We ran DFT (PBE) on MoSi₃C₄ (Cm, No. 8) (uniaxial [001] strain of -2%) (remark: doubtful: the average over energy may be far from the value at the Fermi level itself, and can even change the other way) and found that its density of states within about 0.4 eV of the Fermi level is 0.231 states/eV per atom. When ZrAl₅C₆ (C2/m, No. 12) is calculated with DFT (r2SCAN), the density of states within about 0.4 eV of the Fermi level is 0.502 states/eV per atom. When MnFe₂PtNi₈ (Pmm2, No. 25) is calculated with DFT (LDA), the density of states within about 0.4 eV of the Fermi level is 1.009 states/eV per atom, the spin polarisation near the Fermi level is -28.45 % and the largest spin moment on one atom is 3.131 μB. When Ti₄GeSi₇ (C2, No. 5) (strained +3.6% in shear between [001] and [010]) is calculated with DFT (PBEsol), the density of states within about 0.4 eV of the Fermi level is 0.366 states/eV per atom. We ran DFT (PBEsol) on W₂Ta₂Ge₃Si₅ (Pm, No. 6) and found that its density of states within about 0.4 eV of the Fermi level is 0.256 states/eV per atom. We ran DFT (PBEsol) on PtCu₂ (Pnnm, No. 58) (in the unit cell of PtGe₂) and found that its density of states within about 0.4 eV of the Fermi level is 0.688 states/eV per atom. When Ru₁₁Rh (Pmm2, No. 25) is calculated with rVV10, the density of states within about 0.4 eV of the Fermi level is 0.936 states/eV per atom. When spinel LiTi2O4 (Fd-3m) is calculated with DFT (PBEsol), the density of states within about 0.4 eV of the Fermi level is 0.334 states/eV per atom. We ran TPSS on LiAg2Al (P4/mmm) (P4/mmm order with 67% unlike pairs) (remark: doubtful) and found that its density of states within about 0.4 eV of the Fermi level is 0.238 states/eV per atom. When Mn (P4₁32, No. 213) is calculated with DFT (PBE), the density of states within about 0.4 eV of the Fermi level is 1.458 states/eV per atom. We ran MS2 on Ga4Al2N3As3 (P3m1) and found that its density of states within about 0.4 eV of the Fermi level is 0.065 states/eV per atom. We ran DFT (PBE) on Ba₂FeNbO₆ (P4/mmm, No. 123) (ferromagnetic (001) planes stacked antiferromagnetically) and found that its density of states within about 0.4 eV of the Fermi level is 0.200 states/eV per atom, its largest spin moment on one atom is 3.545 μB and its energy relative to the ferromagnetic start is -8.78 meV per Fe atom.